Relaxed structures from a DFT study of C on N's site next to Zr on Al's site in AlN (P63mc)

They can include metastable forms, forms that only their symmetry keeps from distorting, and reference structures, such as a clean host or a free molecule. Many lattices were held, and may come from another functional. Learned potentials proposed many of the starting structures, and made any amorphous part.

A supercell with the defect (79 Al, 1 C, 79 N and 1 Zr atoms, charge -1, net moment 1 μB), relaxed in HSE06:
160
Lattice="-12.4285 0 0 6.2142 -5.3817 9.9579 -1.5536 13.4542 0" pbc="T T T"
Al -12.436 1.777 0.001
Al -9.317 1.783 0.007
Al -6.214 1.793 0.003
Al -3.105 1.8 0.001
Al -7.774 4.481 0.002
Al -4.657 4.485 0.005
Al -1.533 4.494 0.016
Al -6.209 7.171 -0.001
Al -1.558 9.873 0.001
Al -12.432 12.553 0.002
Al -9.32 12.552 0.002
N -10.833 4.191 1.843
N -9.135 7.285 1.813
N -0.225 7.354 1.844
N -10.876 -0.908 1.901
N -7.756 -0.915 1.903
N -4.655 -0.883 1.888
N -1.577 -0.895 1.887
N -9.288 1.725 1.902
N -0.02 1.736 1.897
N -6.211 1.791 1.906
N -3.108 1.802 1.903
N -7.767 4.481 1.907
N -4.658 4.482 1.908
N -1.54 4.491 1.921
N -6.186 7.176 1.893
N -3.153 7.184 1.894
N -10.875 9.863 1.903
N -7.743 9.9 1.895
N -4.669 9.874 1.886
N -1.593 9.923 1.897
Zr -10.935 6.242 2.252
Al -10.87 0.882 2.489
Al -7.746 0.866 2.499
Al -4.655 0.902 2.488
Al -1.573 0.881 2.49
Al -9.273 3.499 2.519
Al -0.01 3.515 2.5
Al -6.21 3.585 2.496
Al -3.103 3.591 2.5
Al -7.727 6.291 2.501
Al -4.667 6.278 2.498
Al -1.615 6.306 2.502
Al -9.285 9.005 2.499
Al -6.211 8.969 2.478
Al -3.119 8.981 2.48
Al -0.051 9.054 2.518
Al -10.871 11.657 2.49
Al -7.748 11.671 2.489
Al -4.67 11.659 2.48
Al -1.576 11.689 2.487
N -9.321 -1.797 4.389
N -6.2 -1.786 4.393
N -3.116 -1.793 4.388
N -0.013 -1.779 4.389
N -7.753 0.879 4.399
N -4.658 0.9 4.392
N -1.569 0.885 4.393
N 1.555 0.881 4.39
N -9.299 3.536 4.406
N -0.021 3.534 4.391
N -6.214 3.583 4.396
N -3.109 3.588 4.398
N -7.737 6.28 4.393
N -4.669 6.28 4.395
N -1.608 6.288 4.393
C 1.527 6.263 4.397
N -9.302 9.001 4.391
N -6.211 8.97 4.383
N -3.119 8.978 4.387
N -0.032 9.016 4.408
Al -7.764 -0.912 4.977
Al -4.658 -0.888 4.988
Al -1.564 -0.9 4.978
Al 1.552 -0.909 4.98
Al -9.315 1.766 4.987
Al -6.211 1.791 4.988
Al -3.109 1.797 4.984
Al -0.005 1.768 4.98
Al -7.779 4.487 4.978
Al -4.663 4.489 4.977
Al -1.539 4.493 4.969
Al 1.545 4.458 4.976
Al -9.327 7.174 4.963
Al -6.213 7.178 4.986
Al -3.128 7.184 4.987
Al -0.025 7.182 4.977
Al -7.758 9.871 4.978
Al -4.668 9.867 4.975
Al -1.574 9.884 4.989
Al 1.552 9.856 4.981
N -6.207 -3.588 6.876
N -3.111 -3.591 6.875
N -0.014 -3.578 6.888
N 3.107 -3.586 6.885
N -7.769 -0.907 6.871
N -4.659 -0.889 6.895
N -1.556 -0.904 6.873
N 1.553 -0.906 6.882
N -6.208 1.789 6.894
N -3.108 1.795 6.889
N 0 1.778 6.877
N 3.108 1.776 6.882
N 1.554 4.441 6.901
N -7.771 4.484 6.878
N -4.663 4.489 6.872
N -1.548 4.488 6.872
N -9.299 7.189 6.892
N -6.211 7.177 6.886
N -3.12 7.179 6.886
N -0.034 7.199 6.901
Al -3.104 3.603 7.45
Al 1.547 6.275 7.384
Al -6.22 -1.801 7.459
Al -3.103 -1.801 7.464
Al -0.004 -1.792 7.476
Al 3.11 -1.797 7.476
Al -7.772 0.884 7.46
Al -4.654 0.902 7.501
Al -1.548 0.887 7.457
Al 1.554 0.889 7.469
Al -6.217 3.596 7.46
Al -0.002 3.577 7.466
Al 3.108 3.576 7.468
Al -7.771 6.282 7.467
Al -4.665 6.28 7.474
Al -1.559 6.284 7.467
Al -6.215 8.968 7.472
Al -3.111 8.97 7.473
Al -0.008 8.977 7.471
Al 3.109 8.968 7.466
N -6.234 -1.819 9.345
N -1.531 0.881 9.343
N 4.634 0.887 9.345
N -6.22 3.602 9.347
N -3.105 3.619 9.339
N 1.548 6.277 9.332
N -4.659 -4.487 9.372
N -1.55 -4.49 9.371
N 1.554 -4.471 9.374
N 4.653 -4.484 9.367
N -3.097 -1.81 9.351
N 0.001 -1.794 9.377
N 3.115 -1.786 9.379
N -4.64 0.907 9.432
N 1.552 0.891 9.364
N -0.009 3.58 9.369
N 3.11 3.584 9.371
N -7.769 6.282 9.368
N -4.663 6.278 9.374
N -1.556 6.284 9.368
Al -4.683 -0.958 9.938
Al -6.274 1.804 9.938
Al -3.044 1.833 9.911
Al 1.55 4.49 9.934
Al 0.007 7.178 9.934
Al 3.093 7.17 9.935
Al 3.096 1.793 9.957
Al -4.666 4.479 9.956
Al -1.55 4.495 9.956
